GaN/In$_{0.1875}$Al$_{0.5}$Ga$_{0.3125}$N interface on a (10−10) GaN substrate | HSE06 with spin–orbit coupling | electron barrier from the first layer into the second: 0.00849 eV | theoretical first layer's gap: 3.22 eV | theoretical second layer's gap: 3.41 eV
Zn$_x$Cd$_{1-x}$Se (x = 0.3125)/Hg$_x$Cd$_{1-x}$Se (x = 0.5) interface on a (001) Zn$_{0.25}$Cd$_{0.75}$Se substrate | HSE06 with spin–orbit coupling | electron barrier from the first layer into the second: -0.751 eV | hole barrier from the first layer into the second: -0.326 eV | theoretical first layer's gap: 1.56 eV | theoretical second layer's gap: 0.478 eV
GaAs/AlAs interface on a (001) GaAs$_{0.4375}$P$_{0.5625}$ substrate | HSE06 with spin–orbit coupling | electron barrier from the first layer into the second: -0.252 eV | hole barrier from the first layer into the second: 0.614 eV | theoretical first layer's gap: 1.42 eV | theoretical second layer's gap: 1.78 eV [experiment: the interface of AlAs with GaAs: valence band offset = 0.53 eV (GaAs's edge is the higher, difference of averaged experimental offsets); the interface of GaAs with AlAs: conduction band offset = 0.29 eV (AlAs's edge is the higher, 300 K)]
GaAs/In0.1875Al0.1875Ga0.625As on GaAs(001) | HSE06 with spin–orbit coupling | electron barrier from the first layer into the second: 0.00523 eV | hole barrier from the first layer into the second: 0.0264 eV | theoretical first layer's gap: 1.30 eV | theoretical second layer's gap: 1.34 eV
PbSnO$_3$/SrSnO$_3$ interface on a (001) SrSnO$_3$ substrate | a dielectric-dependent hybrid with spin–orbit coupling (remark: this method failed a lab check: barrier for electrons) | electron barrier from the first layer into the second: 0.0396 eV
GaN/In$_{0.25}$Al$_{0.4375}$Ga$_{0.3125}$N interface on a (10−10) GaN substrate | HSE06 with spin–orbit coupling | electron barrier from the first layer into the second: -0.180 eV | theoretical first layer's gap: 3.22 eV
In0.5625Ga0.4375As/In0.75Al0.25P on InP(001) | HSE06 with spin–orbit coupling | electron barrier from the first layer into the second: 0.654 eV | hole barrier from the first layer into the second: 0.504 eV | theoretical first layer's gap: 0.601 eV | theoretical second layer's gap: 1.76 eV
CdTe/Zn0.375Mg0.625Te on CdTe(001) | HSE06 with spin–orbit coupling | electron barrier from the first layer into the second: 0.671 eV | hole barrier from the first layer into the second: 0.310 eV | theoretical first layer's gap: 1.27 eV | theoretical second layer's gap: 2.25 eV
GaAs$_{1-x}$Sb$_x$ (x = 0.3125)/Al$_{0.6875}$Ga$_{0.3125}$As$_{0.6875}$Sb$_{0.3125}$ interface on a (001) GaAs substrate | HSE06 with spin–orbit coupling | electron barrier from the first layer into the second: 0.0806 eV | hole barrier from the first layer into the second: 0.363 eV | theoretical first layer's gap: 0.909 eV | theoretical second layer's gap: 1.35 eV
GaP/GaAs on GaAs0.25P0.75(110) | HSE06 with spin–orbit coupling | electron barrier from the first layer into the second: -0.127 eV | hole barrier from the first layer into the second: -0.680 eV | theoretical first layer's gap: 2.17 eV | theoretical second layer's gap: 1.36 eV
In$_{0.25}$Ga$_{0.75}$As$_{0.3125}$Sb$_{0.6875}$/GaAs$_{1-x}$Sb$_x$ (x = 0.875) interface on a (001) InAs substrate | HSE06 with spin–orbit coupling | electron barrier from the first layer into the second: 0.220 eV | hole barrier from the first layer into the second: -0.0690 eV | theoretical first layer's gap: 0.336 eV | theoretical second layer's gap: 0.487 eV
Al$_x$Ga$_{1-x}$Sb (x = 0.375)/GaSb interface on a (001) GaSb substrate | HSE06 with spin–orbit coupling | electron barrier from the first layer into the second: -0.305 eV | hole barrier from the first layer into the second: -0.164 eV | theoretical first layer's gap: 1.06 eV | theoretical second layer's gap: 0.589 eV
GaAs0.3125Sb0.6875/In0.875Ga0.125As on InP(001) | HSE06 with spin–orbit coupling | electron barrier from the first layer into the second: -0.735 eV | hole barrier from the first layer into the second: 0.452 eV | theoretical first layer's gap: 0.652 eV | theoretical second layer's gap: 0.369 eV
Al0.9375Ga0.0625As/Ge on GaAs(110) | HSE06 with spin–orbit coupling (remark: this method failed a lab check: barrier for electrons) | electron barrier from the first layer into the second: -0.0468 eV
β-AlGaO$_3$/β-(In$_x$Ga$_{1-x}$)$_2$O$_3$ (x = 0.125) interface on a (−201) β-Ga$_2$O$_3$ substrate | a dielectric-dependent hybrid with spin–orbit coupling | electron barrier from the first layer into the second: -0.885 eV | theoretical first layer's gap: 6.05 eV | theoretical second layer's gap: 4.87 eV
GaAs/GaP on GaAs0.75P0.25(001) | HSE06 with spin–orbit coupling | electron barrier from the first layer into the second: 0.00223 eV | hole barrier from the first layer into the second: 0.392 eV | theoretical first layer's gap: 1.36 eV | theoretical second layer's gap: 1.76 eV
Al$_x$Ga$_{1-x}$P (x = 0.4375)/GaP interface on a (110) GaP substrate | HSE06 with spin–orbit coupling | electron barrier from the first layer into the second: 0.269 eV | hole barrier from the first layer into the second: -0.253 eV | theoretical first layer's gap: 2.20 eV | theoretical second layer's gap: 2.22 eV
La$_x$Y$_{1-x}$ScO$_3$ (x = 0.5)/NaNbO$_3$ interface on a (001) NaNbO$_3$ substrate | a dielectric-dependent hybrid with spin–orbit coupling (remark: this method failed a lab check: barrier for electrons) | electron barrier from the first layer into the second: -3.19 eV
Si0.59375Ge0.40625/Si on Si0.5Ge0.5(001) | HSE06 with spin–orbit coupling | electron barrier from the first layer into the second: -0.339 eV | hole barrier from the first layer into the second: 0.208 eV | theoretical first layer's gap: 0.924 eV | theoretical second layer's gap: 0.793 eV
InAs$_{1-x}$P$_x$ (x = 0.25)/GaP$_{1-x}$Sb$_x$ (x = 0.5) interface on a (001) InP substrate | HSE06 with spin–orbit coupling | electron barrier from the first layer into the second: 0.753 eV | hole barrier from the first layer into the second: -0.256 eV | theoretical first layer's gap: 0.570 eV | theoretical second layer's gap: 1.07 eV
In$_{0.6875}$Al$_{0.3125}$As$_{0.75}$P$_{0.25}$/In$_{0.375}$Al$_{0.25}$Ga$_{0.375}$As interface on a (001) InP substrate | HSE06 with spin–orbit coupling | electron barrier from the first layer into the second: -0.101 eV | hole barrier from the first layer into the second: -0.138 eV | theoretical first layer's gap: 1.24 eV | theoretical second layer's gap: 0.997 eV
In$_x$Ga$_{1-x}$As (x = 0.4375)/In$_{0.4375}$Al$_{0.5}$Ga$_{0.0625}$As interface on a (001) InP substrate | HSE06 with spin–orbit coupling | electron barrier from the first layer into the second: 0.488 eV | hole barrier from the first layer into the second: 0.280 eV | theoretical first layer's gap: 0.627 eV | theoretical second layer's gap: 1.40 eV
Cd$_x$Mg$_{1-x}$S (x = 0.9375)/Hg$_x$Mg$_{1-x}$Se (x = 0.375) interface on a (001) Hg$_{0.0625}$Cd$_{0.9375}$S substrate | HSE06 with spin–orbit coupling | electron barrier from the first layer into the second: -0.0147 eV | hole barrier from the first layer into the second: -0.517 eV | theoretical first layer's gap: 2.22 eV | theoretical second layer's gap: 1.69 eV
Zn$_x$Cd$_{1-x}$Se (x = 0.5625)/Zn$_{0.8125}$Mg$_{0.1875}$S$_{0.5}$Se$_{0.375}$Te$_{0.125}$ interface on a (001) Zn$_{0.75}$Cd$_{0.25}$Se substrate | HSE06 with spin–orbit coupling | electron barrier from the first layer into the second: 0.525 eV | hole barrier from the first layer into the second: 0.162 eV | theoretical first layer's gap: 1.79 eV | theoretical second layer's gap: 2.47 eV
KNb$_x$Sb$_{1-x}$O$_3$ (x = 0.5)/KTaO$_3$ interface on a (001) GdScO$_3$ substrate | a dielectric-dependent hybrid with spin–orbit coupling (remark: this method failed a lab check: barrier for electrons) | electron barrier from the first layer into the second: -0.618 eV
In0.5Ga0.5P/In0.125Al0.375Ga0.5P on GaAs0.3125P0.6875(001) | HSE06 with spin–orbit coupling | electron barrier from the first layer into the second: -0.148 eV | hole barrier from the first layer into the second: 0.319 eV | theoretical first layer's gap: 2.02 eV | theoretical second layer's gap: 2.19 eV
In$_x$Al$_{1-x}$As (x = 0.4375)/GaAs$_{1-x}$P$_x$ (x = 0.0625) interface on a (001) GaAs substrate | HSE06 with spin–orbit coupling | electron barrier from the first layer into the second: -0.160 eV | hole barrier from the first layer into the second: -0.154 eV | theoretical first layer's gap: 1.67 eV | theoretical second layer's gap: 1.35 eV
In$_x$Al$_{1-x}$As (x = 0.0625)/AlAs$_{1-x}$Sb$_x$ (x = 0.1875) interface on a (001) In$_{0.75}$Al$_{0.25}$P substrate | HSE06 with spin–orbit coupling | electron barrier from the first layer into the second: -0.00341 eV | hole barrier from the first layer into the second: -0.210 eV | theoretical first layer's gap: 1.84 eV | theoretical second layer's gap: 1.62 eV
Ge/Si0.5Ge0.5 on Si0.25Ge0.75(001) | HSE06 with spin–orbit coupling | electron barrier from the first layer into the second: -0.293 eV | hole barrier from the first layer into the second: 0.415 eV | theoretical first layer's gap: 0.704 eV | theoretical second layer's gap: 0.826 eV
In$_{0.375}$Al$_{0.625}$As$_{0.5625}$Sb$_{0.4375}$/AlSb interface on a (001) GaSb substrate | HSE06 with spin–orbit coupling | electron barrier from the first layer into the second: 0.436 eV | hole barrier from the first layer into the second: -0.112 eV | theoretical first layer's gap: 1.13 eV | theoretical second layer's gap: 1.46 eV
GaSb/In$_{0.5625}$Ga$_{0.4375}$As$_{0.3125}$Sb$_{0.6875}$ interface on a (001) GaSb substrate | HSE06 with spin–orbit coupling | electron barrier from the first layer into the second: -0.419 eV | hole barrier from the first layer into the second: 0.0399 eV | theoretical first layer's gap: 0.589 eV | theoretical second layer's gap: 0.210 eV
Al0.125Ga0.875As0.8125P0.1875/Al0.1875Ga0.8125As on GaAs(001) | HSE06 with spin–orbit coupling | electron barrier from the first layer into the second: -0.0396 eV | hole barrier from the first layer into the second: -0.0224 eV | theoretical first layer's gap: 1.60 eV | theoretical second layer's gap: 1.53 eV